[r2SCAN+rVV10] YTe₂ (P4/nmm): theoretical density = 6.59 g/cm3, cohesive energy = 4.49 eV per atom, electronic density of states at the Fermi level N(E_F) = 0.16 per eV per atom
[r²SCAN] Sc2TiIr5B2 (P4/mbm): theoretical density = 13.67 g/cm3, energy above the lowest-energy combination of other phases = -30 meV/atom, cohesive energy = 7.05 eV per atom, electronic density of states at the Fermi level N(E_F) = 0.24 per eV per atom
[r²SCAN] Y3Fe5Al19 (Cmcm): theoretical density = 3.97 g/cm3, energy above the lowest-energy combination of other phases = 84 meV/atom, cohesive energy = 4.13 eV per atom, electronic density of states at the Fermi level N(E_F) = 0.46 per eV per atom
[r²SCAN] Mg₃Cu₂Si₂ (Pbcm): theoretical density = 3.73 g/cm3, energy above the lowest-energy combination of other phases = 74 meV/atom, cohesive energy = 3.32 eV per atom, electronic density of states at the Fermi level N(E_F) = 0.25 per eV per atom
[r2SCAN+rVV10] ordered Cd₀.₈Zn₀.₂S (R3m): theoretical density = 4.70 g/cm3, energy above the lowest-energy combination of other phases = 23 meV/atom, cohesive energy = 3.03 eV per atom
[r²SCAN] BaCd2P2 (P-3m1): theoretical density = 5.47 g/cm3, energy above the lowest-energy combination of other phases = -85 meV/atom, cohesive energy = 2.95 eV per atom
[r2SCANh] Mg₁₅NiS₁₆ (I4/mmm), nonmagnetic calculation: theoretical density = 2.79 g/cm3
[r²SCAN] Ti4As3 (I-43d): theoretical density = 6.15 g/cm3, energy above the lowest-energy combination of other phases = 39 meV/atom, cohesive energy = 4.90 eV per atom, electronic density of states at the Fermi level N(E_F) = 0.84 per eV per atom
[r²SCAN] MnAl₂ (Immm): theoretical density = 4.33 g/cm3, energy above the lowest-energy combination of other phases = 39 meV/atom, cohesive energy = 3.70 eV per atom, electronic density of states at the Fermi level N(E_F) = 0.49 per eV per atom
[r2SCAN+rVV10] Sc₃CuGe₃ (C2/m): theoretical density = 5.58 g/cm3, energy above the lowest-energy combination of other phases = 32 meV/atom, cohesive energy = 4.94 eV per atom, electronic density of states at the Fermi level N(E_F) = 0.46 per eV per atom
[r²SCAN] CaTaN₂ (R-3m): theoretical density = 8.61 g/cm3, energy above the lowest-energy combination of other phases = 16 meV/atom, cohesive energy = 6.34 eV per atom, electronic density of states at the Fermi level N(E_F) = 0.31 per eV per atom
[r²SCAN] Tl₂Ba₂CaCu₂O₈ (TBCCO-2212) (I4/mmm): theoretical density = 7.07 g/cm3, energy above the lowest-energy combination of other phases = 29 meV/atom, cohesive energy = 4.40 eV per atom, electronic density of states at the Fermi level N(E_F) = 0.08 per eV per atom; vs expt.: density 7.46 g/cm³
[r2SCANh] MgHg₈Zn₇O₁₆ (R-3m): theoretical density = 9.09 g/cm3, energy above the lowest-energy combination of other phases = 60 meV/atom
[r2SCAN+rVV10] WC-type ruthenium monoboride: theoretical density = 9.29 g/cm3, energy above the lowest-energy combination of other phases = -58 meV/atom, cohesive energy = 6.85 eV per atom, electronic density of states at the Fermi level N(E_F) = 0.25 per eV per atom
[r2SCAN+rVV10] B1 baria: theoretical density = 6.06 g/cm3, energy above the lowest-energy combination of other phases = -448 meV/atom, cohesive energy = 5.37 eV per atom; vs expt.: density 5.992 g/cm³, cohesive energy 235 kcal/mol (atomization energy per formula unit)
[r²SCAN] Ba3SnN (P63/mmc): theoretical density = 5.21 g/cm3, energy above the lowest-energy combination of other phases = 12 meV/atom, cohesive energy = 3.55 eV per atom, electronic density of states at the Fermi level N(E_F) = 0.62 per eV per atom
[r²SCAN] AlTi₃N₂ MAX phase: theoretical density = 4.64 g/cm3, energy above the lowest-energy combination of other phases = 15 meV/atom, cohesive energy = 6.04 eV per atom, electronic density of states at the Fermi level N(E_F) = 0.49 per eV per atom
[r²SCAN] TmYPd (Pnma): theoretical density = 8.18 g/cm3, energy above the lowest-energy combination of other phases = -3 meV/atom, electronic density of states at the Fermi level N(E_F) = 1.00 per eV per atom
[r²SCAN] Li2Mg6Al (C2/m): theoretical density = 1.68 g/cm3, energy above the lowest-energy combination of other phases = 31 meV/atom, cohesive energy = 1.92 eV per atom, electronic density of states at the Fermi level N(E_F) = 0.32 per eV per atom
[r2SCAN+rVV10] HgBeTe₂ (I-42d): theoretical density = 6.94 g/cm3, energy above the lowest-energy combination of other phases = 13 meV/atom, cohesive energy = 2.69 eV per atom
[r²SCAN] AgCd2GaS4 (I-42m): theoretical density = 4.70 g/cm3, energy above the lowest-energy combination of other phases = 1 meV/atom, cohesive energy = 3.17 eV per atom; vs expt.: AgCd2GaS4 (orthorhombic, Pmn21): density 4.7557 g/cm³ (X-ray density)
[r²SCAN] AgTaWO₆ (R3): theoretical density = 8.14 g/cm3, energy above the lowest-energy combination of other phases = 26 meV/atom, cohesive energy = 6.23 eV per atom
[r²SCAN] CsUO₃F (P2₁/m): theoretical density = 6.34 g/cm3, energy above the lowest-energy combination of other phases = 26 meV/atom, cohesive energy = 5.77 eV per atom
[r2SCAN+rVV10] FeSi₂ (iron disilicide) (P6₂22), nonmagnetic calculation: theoretical density = 5.52 g/cm3, cohesive energy = 4.78 eV per atom, electronic density of states at the Fermi level N(E_F) = 0.667 per eV per atom; vs expt.: FeSi2 (β, Cmce): density 4.93 g/cm³ (300 K)
[r²SCAN] Pt₇Sn₈WS₈ (P1): theoretical density = 9.67 g/cm3, cohesive energy = 4.60 eV per atom
[r²SCAN] Ga2Ti7O6 (C2/m): theoretical density = 5.34 g/cm3, energy above the lowest-energy combination of other phases = -12 meV/atom, cohesive energy = 6.05 eV per atom, electronic density of states at the Fermi level N(E_F) = 0.33 per eV per atom
[r2SCAN+rVV10] Ti₃NiZn₂ (P-3m1): theoretical density = 6.33 g/cm3, energy above the lowest-energy combination of other phases = 60 meV/atom, cohesive energy = 4.09 eV per atom, electronic density of states at the Fermi level N(E_F) = 0.52 per eV per atom
[r2SCAN+rVV10] Cu₄Sn₇S₁₆ (R3m): theoretical density = 4.73 g/cm3, energy above the lowest-energy combination of other phases = 7 meV/atom, cohesive energy = 3.82 eV per atom, electronic density of states at the Fermi level N(E_F) = 0.07 per eV per atom; vs expt.: Cu4Sn7S16 (trigonal, R-3m): density 4.697 g/cm³ (single crystal, calculated from X-ray cell)
[r2SCAN+rVV10] Bi₃Se₂Br (I4/mmm), nonmagnetic calculation: theoretical density = 7.78 g/cm3, cohesive energy = 2.46 eV per atom, electronic density of states at the Fermi level N(E_F) = 0.645 per eV per atom
[r²SCAN] MgHf₃ (Pm-3m): theoretical density = 10.74 g/cm3, cohesive energy = 5.09 eV per atom, electronic density of states at the Fermi level N(E_F) = 0.63 per eV per atom
[r²SCAN] LaErO3 (Pnma): theoretical density = 7.89 g/cm3, energy above the lowest-energy combination of other phases = 4 meV/atom
[r2SCAN+rVV10] Ge₂Sb₂Se₅ (P-3m1): theoretical density = 5.81 g/cm3, energy above the lowest-energy combination of other phases = 41 meV/atom, cohesive energy = 3.25 eV per atom